| crystal | case | functional | remark | result |
|---|---|---|---|---|
| amorphous In-Ga oxide (In:Ga = 1:1) | O atom (neighbours In at 2.04 Å (which has 6 O), In at 2.14 Å (5 O), In at 2.15 Å (7 O); 3.4 Å from the defect) at an O vacancy (charge 0; the missing O was bonded to 1 In and 2 Ga; nearest metals Ga at 1.4 Å, Ga at 1.6 Å, In at 2.6 Å, In at 3.8 Å and In at 3.9 Å) | r2SCAN meta-GGA | such values missed their lab check; a learned potential made the glass; the sign means little, as η is near 1 | ¹⁷O NMR quadrupolar coupling parameter C_Q 2.51 MHz; EFG asymmetry parameter η 0.91 |
| gas-phase dissociative ionization e⁻ + SiHMe(OEt) → SiH(OEt)⁺ + CH3 + 2 e⁻ | - | CCSD(T)//ωB97X-D3(BJ) | not checked against measurements | reaction threshold energy from thermochemistry at 0 K 10.54 eV |
| second transition state in the aqueous cleavage of the Hf-O bond of Hf(OH)3-OZr(OH)3 (a cluster model of doped or mixed HfO2) by H2O2 (keeping its O-O bond) | 3 further explicit waters, etchant at 1 mol/L, a path on which the metal first binds the new group; at this point: H transfer | ωB97M-V/SMD//B3LYP-D4 | - | Wiberg bond index of the Hf–O bond to the leaving group 0.46; q_IAO(central Hf) 1.73 e; leaving O atom charge (IAO) -0.82 e |
| a-SiCN:H (39 at.% H, Si36N22C28H54) | reaction Si-H + HF → Si-F + H2 of one molecule with one Si-H bond, one representative bond, length 1.49 Å, reacting Si center with 1 H and 3 C neighbors, departing H with 1 Si | r2SCAN+rVV10 | the glass is a bond-switching model | zero-point vibrational energy correction for the pre-reactive complex with respect to the separated molecule and glass 0.05 eV; ZPE correction to the TS energy (relative to the gas-phase molecule and the empty glass) -0.03 eV; ZPVE correction to the reaction energy (free molecule and guest-free glass as reactants, by-product released to the gas phase) -0.14 eV |